{"formula": "BaCuSn₂(001)", "sg": "Cmcm", "case": "9.2 Å film", "xc": "r2SCAN", "vacuum work function [eV]": 3.7}
{"formula": "AsBaSb(112̄0)", "sg": "P3m1", "case": "14.4 Å film", "xc": "PBEsol", "vacuum work function [eV]": 3.5}
{"formula": "C₆Li(101̄0)", "sg": "P6/mmm", "case": "11.2 Å film", "xc": "PBEsol", "vacuum work function [eV]": 5.6}
{"formula": "Ag₂Mg₄Sr(001)", "sg": "P4₂/mnm", "case": "11.4 Å film", "xc": "HSE12s", "vacuum work function [eV]": 3.5}
{"formula": "CoGeTi(101̄0)", "sg": "P6₃mc", "case": "6.9 Å film", "xc": "PBEsol", "vacuum work function [eV]": 4.8}
{"formula": "As₂CoRh(010)", "sg": "P2₁/m", "case": "3.5 Å film", "xc": "PBEsol", "vacuum work function [eV]": 5.0}
{"formula": "AsNiTi₂(001)", "sg": "P2₁/m", "case": "13.1 Å film", "xc": "HSE06", "vacuum work function [eV]": 3.4}
{"formula": "AsSc₅Se₅(100)", "sg": "C2/m", "case": "11.4 Å film", "xc": "r²SCAN+D3(BJ)-ATM+SOC", "vacuum work function [eV]": 3.7}
{"formula": "Ag₄Zr(110)", "sg": "I4/m", "case": "4.6 Å film", "xc": "v2-sregTM", "vacuum work function [eV]": 4.4}
{"formula": "BNZr₂(001)", "sg": "Cmcm", "case": "6.4 Å film", "xc": "HSE06", "vacuum work function [eV]": 3.3}
{"formula": "La3PSe2", "sg": "Immm", "case": "(001) surface, 19.2 Å film", "xc": "PBEsol", "vacuum work function [eV]": 2.6}
{"formula": "BiSc₅Te₄(010)", "sg": "Immm", "case": "11.7 Å film", "xc": "r2SCAN", "vacuum work function [eV]": 3.5}
{"formula": "Mo₃Se₈Ta", "sg": "Pm", "case": "2D slab, 1 layer", "xc": "rVV10", "vacuum work function [eV]": 5.4}
{"formula": "GaO(110)", "sg": "Imm2", "case": "11.5 Å film", "xc": "HSEsol", "remark": "doubtful", "vacuum work function [eV]": 5.2}
{"formula": "Co₂NiW(100)", "sg": "I4̄m2", "case": "5.3 Å film", "xc": "PBEsol", "vacuum work function [eV]": 4.8}
{"formula": "TiS", "sg": "P63/mmc", "case": "(11-20) surface, 14.4 Å film", "xc": "HSE06", "vacuum work function [eV]": 3.6}
{"formula": "Ag₂Ba₂Sn", "case": "thin film exposing the (010) face, about 13 Å thick (on the ordered crystal's own axes)", "xc": "PBEsol", "vacuum work function [eV]": 2.8}
{"formula": "HfN₂Y(112̄0)", "sg": "R3̄m", "case": "4.9 Å film", "xc": "r2SCAN", "vacuum work function [eV]": 2.8}
{"formula": "TiAl2", "sg": "Pmmn", "case": "(010) surface, 7.5 Å film", "xc": "SG4", "vacuum work function [eV]": 4.0}
{"formula": "CuScY(110)", "sg": "I4mm", "case": "9.4 Å film", "xc": "HSE06", "vacuum work function [eV]": 3.0}
{"formula": "La2PtPd2", "sg": "Immm", "case": "(010) surface, 13.3 Å film", "xc": "HSE06", "vacuum work function [eV]": 3.3}
{"formula": "NbW(010)", "sg": "Cmmm", "case": "4.5 Å film", "xc": "HSE06", "vacuum work function [eV]": 4.7}
{"formula": "Ca3Ga4Al2", "sg": "C2/m", "case": "(010) surface, 6.6 Å film", "xc": "r²SCAN+SOC", "vacuum work function [eV]": 3.7}
{"formula": "AuNi₃Sn₃(010)", "sg": "Cm", "case": "4.0 Å film", "xc": "r2SCAN", "vacuum work function [eV]": 4.6}